Calculated properties

* m-HfO$_2$, Ta$_\text{Hf}$–Sn$_\text{Hf}$ pair, total spin moment of 1 μB in the 0 charge state and 0 μB in the -1 charge state: r2SCAN + one-dimensional multiphonon theory with HSE06 coupling (remark: one charge is never the lowest (negative U); from an extrapolated curve; near or past the s-wave limit, so it only shows fast capture; such values missed their lab check badly, and real capture can be far faster) direct multiphonon electron capture cross-section at 300 K, charge state 0 4.2e-14 cm²
* a-Si$_3$N$_4$ with NH$_2$ and NH surface densities of 4.3 and 4.3 nm⁻², band of the Si-N stretch of NH2 bonded to Si (the lower in wavenumber of 2 such; one mode per cell) at the reacting site after the step N-H* + HfCl4 → N-HfCl3* + HCl, supercell cross-section 1.2 nm²: GGA-PBEsol (remark: such values missed their lab check in r2SCAN+rVV10; one small patch, and a learned potential made the glass; the product may have lower forms) harmonic frequency 785 1/cm
* amorphous In-Ga-Zn-O (In:Ga:Zn = 2:1:3), 36 Zn atoms, defect-free quenched configuration #4: r²SCAN (remark: such values missed their lab check; a learned potential made the glass) mean absolute ⁶⁷Zn quadrupolar coupling constant C_Q over all sites 18.9 MHz, average absolute ⁶⁷Zn NQCC (C_Q) across the 28 sites bonded to 4 O atoms 19.2 MHz, average absolute ⁶⁷Zn NQCC (C_Q) across the 8 sites bonded to 5 O atoms 18.0 MHz
* amorphous InGaO_x (In/Ga = 1/2), O atom (bonded to 1 In and 2 Ga; 3.50 Å from the defect) at interstitial H (charge +1; as a hydroxyl; nearest metals Ga at 2.5 Å, In at 2.9 Å, In at 2.9 Å, Ga at 3.0 Å and Ga at 3.2 Å): HSE06 on r2SCAN geometries (remark: such values missed their lab check; a learned potential made the glass; the structure isn't a minimum in HSE06) nuclear quadrupole coupling constant C_Q of ¹⁷O 5.05 MHz
* cubic In$_2$O$_3$, V$_\text{In}$–Mg$_\text{In}$ pair, ground-state configuration in each charge state: HSE06 (remark: not checked against measurements) E(−/0) - E$_{VBM}$ 1.57 eV, pressure dependence of the (0/-1) level above E$_V$, d(E$_T$ − E$_V$)/dP -14 meV/GPa, rate of change with pressure of E$_C$ − E$_T$ for the (0/-1) level 51 meV/GPa
* amorphous In-Ga-Zn oxide (In:Ga:Zn = 2:1:1), O atom (neighbours Zn at 1.91 Å (which has 3 O), Zn at 1.97 Å (4 O), In at 2.15 Å (5 O), Zn at 2.19 Å (5 O)), defect-free, quenched sample 7, 1 eV broadening, energy scale calibrated to ZnO's measured peak: r2SCAN with half a core hole (remark: such values missed their lab check; a learned potential made the glass) X-ray absorption onset E$_{onset}$ at the O K edge (0.25 Mb criterion) 531.95 eV, O K-edge absorption centroid position in the 528–548 eV window 538.51 eV, O K-edge XAS peak position (1st of 3 peaks) 534.8 eV, hν at the 2nd of 3 O K-edge absorption maxima 537.6 eV, energy of the 3rd of 3 peaks in the O K-edge XAS spectrum 541.8 eV
* oxygen vacancy (V_O) close to the interface between amorphous Hf$_{0.5}$Zr$_{0.5}$O$_2$ and amorphous SiO$_2$, 1.2 Å into the amorphous Hf0.5Zr0.5O2 from interface 1, total charge 0, reaction: the O vacancy + H2 → 2 H on its cations: r2SCAN+rVV10 (remark: one path at one site in one model; the H2 is bound to the site; the start differs between HSE06 and r2SCAN; not checked against measurements) energy change from the isolated neutral site and gaseous H$_2$ to the initial state 0.38 eV
* La,Sc-codoped polar orthorhombic (Pca2_1) ZrO$_2$ with La on 6.25% and Sc on 6.25% of the cation sites and compensating vacancies on 3.12% of the O sites, unstressed, one Zr$_{28}$La$_2$Sc$_2$O$_{62}$ SQS, uniform polarization inversion, SA-type oxygen displacement across the cation planes, Pbcm structure on the path: r²SCAN (remark: the same calculation in r2SCAN+rVV10 missed its lab check; a more distorted form of the stress-free polar phase is lower; real films switch at far lower fields) E$_c$,int from the path's maximum slope, forward direction 16.1 MV/cm, homogeneous-switching coercive field from the path's steepest slope, backward 20.0 MV/cm
* amorphous In-Ga-Zn-O (In:Ga:Zn = 3:1:2), O atom (bonded to 3 In and 1 Zn; 3.00 Å from the defect) at interstitial H (charge +1; as a hydroxyl; nearest metals In at 2.5 Å, Ga at 2.5 Å, In at 2.6 Å, In at 2.7 Å and Zn at 2.8 Å): r²SCAN (remark: not checked against measurements; a learned potential made the glass; without the cell's charged background, about 0.2 eV higher per unit of positive charge; with the core hole its sign may differ) O 1s BE shift (initial state only) vs. mean O BE of the defect-free film -0.06 eV, defect-induced initial-state shift in the O 1s binding energy of the same atom -0.05 eV
* HF$_2$⁻ attack on a MoO$_2$(OH)-OMoO$_2$OH cluster representing MoO$_3$ with Mo–O bond rupture in aqueous medium, etchant at 1 mol/L, no additional explicit waters, path with prior binding of the new group to the metal: LC-ωPBE-D3(BJ)/SMD//B3LYP-D4 (remark: this method missed its lab check; the change with temperature is unreliable; another path, with a much lower barrier, may be taken instead; the metal has fewer neighbors than in many solids, so may react far more easily than its film; the metal may hold too few waters; with so few waters the barrier may be far off; ωB97M-V's barriers on metals are below measured ones; forms with a further bridge, which can be much lower, were left out) log10 of the pseudo-first-order Eyring rate constant per bond in s⁻¹ at 80 °C and 1 mol/L etchant 10.6
* the aqueous oxidation of the Ge-Si bond of Ge(OH)3-SiH3 (a cluster model of SiGe) by ClO⁻, 3 further explicit waters, etchant at 1 mol/L, multistep oxidation: ωB97M-V/SMD//B3LYP-D4 (remark: this method missed its lab check) G(reactant complex) − G(separated reactants) at 25 °C 25.7 kJ/mol, Gibbs energy of activation Δ‡G for TS1 measured from the isolated reactants (formation of the Si-O bond, 25 °C) 28.7 kJ/mol, free energy of the intermediate before bond cleavage with respect to the isolated reactants at 25 °C 22.7 kJ/mol, Gibbs energy of the second transition state relative to the separated reactants (Ge-O forms, Ge-Si breaks and O-Cl breaks, 25 °C) 32.3 kJ/mol, ΔG$_{PC}$ relative to isolated reactants (T = 25 °C) -416.0 kJ/mol
* amorphous In-Ga-Zn-O (In:Ga:Zn = 5:1:6), Zn atom (bonded to 4 O; 2.78 Å from the defect) at an O vacancy (charge +2; the missing O was bonded to 1 In and 2 Zn; nearest metals In at 2.2 Å, Zn at 2.7 Å, Zn at 2.8 Å, Zn at 2.8 Å and Zn at 3.0 Å): r²SCAN (remark: such values missed their lab check; a learned potential made the glass; includes a lasting rearrangement of the glass) C_Q(⁶⁷Zn) -42.8 MHz, electric field gradient asymmetry parameter 0.47
* Ba_Al at the 180° (11$\bar{2}$0) domain wall in wurtzite AlN, defect in the -1 charge state, armchair inversion domain wall, 1 defect/107 Å² of wall: PBEsol on r2SCAN+rVV10 geometries (remark: not checked against measurements; uncorrected for its images' field, which can attract the wall) energy difference between the two domains (absolute value) 0.000 eV
* splitting of CHOH* into CH* and OH* on the NiAl(100) surface with aluminum as the outermost layer: harmonic transition-state theory on optB88-vdW//rev-vdW-DF2 (remark: the same calculation in rev-vdW-DF2 missed its lab check on barriers) log10 of the forward rate coefficient in s⁻¹ at 200 °C 12.9, log10 of the forward rate coefficient in s⁻¹ at 300 °C 12.9, log10 of the forward rate coefficient in s⁻¹ at 400 °C 13.0, log10 of the site-normalized backward rate constant in s⁻¹ at unit coverages, 300 °C -6.5
* Si$_{0.5}$Ge$_{0.5}$(100) with every dimer's Si capped by OH and its Ge by H, the OH groups on alternate sides of the row, band of the Ge-H stretch of GeH bonded to three Si (one mode per cell) at the reacting site before the step O-H* + MoO2Cl2 → O-MoO2Cl* + HCl, supercell cross-section 1.2 nm²: GGA-PBEsol (remark: not checked against measurements; one random arrangement of the alloy; rough, from few k-points) IR band intensity per simulation cell (sum over both field directions parallel to the surface) 80 km/mol
* rutile SnO$_2$, V$_\text{Sn}$–Ta$_\text{Sn}$ pair, charge -2, spin 1/2, about C1 symmetry, nucleus: Sn with 6 O at 2.05 to 2.08 Å, 3.98 Å from the atom with the most spin: HSE06 (remark: the isotropic part lacks core polarization) A(¹¹⁹Sn) principal value (smallest in magnitude) 20.9 MHz, intermediate-magnitude principal value of the ¹¹⁹Sn hyperfine tensor 21.6 MHz, A(¹¹⁹Sn) principal value (largest in magnitude) 21.8 MHz
* pristine Ru(0001) after an uptake of 1.3 Cl atoms nm⁻², recoil ejection of RuCl from the surface, kick along the outward normal to the group fragment of 1 Ru and 1 Cl as a whole with ligands that it shared with its neighbours, which has 9 Ru-Ru and 2 Cl-Ru bonds to the surface and whose Ru lies 1.95 Å below the highest atom, 0.76 nm² cell at 0 K, one trajectory after a recoil of 8.844 eV: r2SCAN molecular dynamics kinetic energy of the fragment of 1 Ru and 1 Cl along the normal (at 169.09 fs) 0.60 eV, kinetic energy of the fragment of 1 Ru and 1 Cl along the normal (at 245 fs) 0.16 eV
* [Cd(H$_3$SiO$_4$)(OH)(H$_2$O)$_4$] in water, distorted octahedral, singlet, ligand bound by 1 O, protonated at O ×3; ligand, in any protonation state: silicate: ωB97M-V/SMD//B3LYP-D4 with no outer waters intrinsic atomic orbital (IAO) charge of the Cd atom 1.57 e, q$_{IAO}$(H$_3$SiO$_4$ ligand) -0.92 e, mean net charge per inner-sphere water molecule in the intrinsic atomic orbital basis 0.02 e, q$_{IAO}$(OH ligand) -0.73 e, partial charge on the most positive H atom from intrinsic atomic orbital analysis 0.431 e
* layer of atomic F on the Al-terminated γ-TiAl(110) surface, indices of the four-atom cell, 10.2 F atoms/nm²: RPBE on rescaled rev-vdW-DF2 geometries (remark: the same calculation in rev-vdW-DF2 missed its lab check on pure metals) mean E$_{ads}$ per F from HF(g) with release of ½ H$_2$(g), negative for exothermic adsorption -1.43 eV
* the fourth intermediate in the aqueous cleavage of the Si-N bond of Si(NH2)3-N(SiH3)2 (a cluster model of silicon nitride) by HF with H3PO4, 3 further explicit waters, etchant at 1 mol/L, its parts already together, associative path; at this point: adduct: B3LYP-D4/C-PCM Si–N(leaving group) distance 1.725 Å, d(Si–O) of the new bond 1.639 Å, angle between the newly bound group and the leaving group at the reaction center 115 degrees
* cleavage of CH2CCHN* into CH2CCN* and H* on the Al/Cu-terminated (101) surface of θ-phase CuAl2: rev-vdW-DF2 (remark: this method missed its lab check; the surface itself rearranges) forward activation barrier from the adsorbed reactant 1.39 eV
* Mo in Im$\bar{3}$m, randomly distributed substitutional Zr on Mo sites, concentration of 3.0 per 100 host sites: GGA-PBEsol typical spacing from one zirconium atom to the closest other zirconium atom 5.34 Å, typical separation of Zr from its nearest Mo neighbour 2.75 Å, typical spacing from one molybdenum atom to the closest other molybdenum atom 2.69 Å
* magnesium substituting for cobalt at the coincidence interface between Si-terminated CoSi$_2$(111) and N-terminated WC-type TaN(0001), solute on the most open Co site, one per 0.86 nm², 7:12 cell match, 10.9° rotation, TaN strain -2.2% and -2.2%: r²SCAN (remark: not checked against measurements; an idealized interface, with no sites tried inside the TaN; may depend strongly on the coverage; a lower structure may exist; the clean interface may be only metastable; the solute relaxes over 1 Å off that site) segregation energy from its most stable form, off the lattice sites beside an empty Co site, in bulk CoSi2 (negative if bound) -3.16 eV
* SiI2OCH(CH2N(CH3)2)(CH3) adsorbed on Ni/Si-terminated NiSi(111) precovered with 10.4 O per nm², cell cross-section 1.54 nm^2: optB88-vdW//rev-vdW-DF2 (remark: the same calculation in rev-vdW-DF2 missed its lab check on clean surfaces; the surface itself rearranges; the layer rearranges into a lower form than its reference; an adsorbed state may be short-lived; may include a further rebuilding of the surface) formation energy (against CH4(g), NH3(g), H2O(g), SiH4(g), HI(g) and H2(g)) 0.57 eV, adsorption energy penalty vs. the clean surface (positive = weaker binding) 0.74 eV
* TiSi2 in Cmcm, interstitial S, under 1 bar of S2, if no compound forms: r²SCAN (remark: not checked against measurements) log10 of the equilibrium concentration of dissolved S in atoms per host atom at 100 °C -63.6, log10 of the equilibrium concentration of dissolved S in atoms per host atom at 400 °C -37.5, log10 of the equilibrium concentration of dissolved S in atoms per host atom at 800 °C -25.3
* gaseous HI, name: hydrogen iodide: binary-encounter-Bethe (BEB) theory on Hartree-Fock orbitals with an ωB97M-V threshold (remark: this method missed its lab check) maximum total ionisation cross section by electron impact 5.96 Å²
* Hf$_{0.5}$Zr$_{0.5}$O$_2$ in the tetragonal P42/nmc structure with Ba replacing 3.12% of the cations, charge-balanced by vacancies on 1.56% of the O sites, Zr$_{16}$Hf$_{15}$BaO$_{63}$ SQS supercell, one configuration, matched to the polar phase's (001) plane at -2% biaxial strain, own lowest-energy orientation: HSE06 on r2SCAN+rVV10 geometries (remark: the same calculation in r2SCAN+rVV10 missed its lab check; the tetragonal cell is distorted, and is tetragonal only on average) energy relative to the polar orthorhombic Pca2_1 film 36.8 meV per formula unit
* Mg diffusion in bulk Ir: RPBE (remark: the same calculation in r2SCAN missed its lab check) migration energy of the Mg–vacancy pair on Ir sites 2.46 eV
* ReCoB in Pnma: r²SCAN (remark: not checked against measurements; the lattice has imaginary phonons at 295 K in one or more functionals) (ρ₀λ)_a, constant mean free path 23.5 ×10⁻¹⁶ Ω m², (ρ₀λ)_b, constant mean free path 8.40 ×10⁻¹⁶ Ω m², ρ₀λ product along c (constant mean free path approximation) 16.6 ×10⁻¹⁶ Ω m², ρλ averaged over directions at constant λ 13.5 ×10⁻¹⁶ Ω m²
* NH$_3$ adsorbate on the Rh(211) slab with a pre-existing adlayer of 1.7 Cp rings/nm², cell cross-section 1.78 nm^2: rev-vdW-DF2 (remark: the search may have missed a lower arrangement of the layer) Bader charge on the adsorbate (net) 0.15 e, change in surface work function after adsorption -0.33 eV, highest adsorbate normal-mode frequency (harmonic approximation) 3454 1/cm
* W(110), with half a layer of O in threefold hollows (2×1), band of the antisymmetric N-C stretch of CH3 bonded to N (mixed with the rock of CH3 bonded to N; one mode per cell) at the reacting site after the step SiMe3(NMe2) → SiMe3* + NMe2*, 1.1 nm² cell: r2SCAN+rVV10 (remark: such values missed their lab check in r2SCAN+rVV10; the product may have lower forms) harmonic frequency 1026 1/cm
* Ti3SiC2 in P6_3/mmc, Mn-on-C substitution: RPBE on r2SCAN geometries (remark: not checked against measurements) Mn impurity formation energy, referenced to bulk Mn and diamond 5.03 eV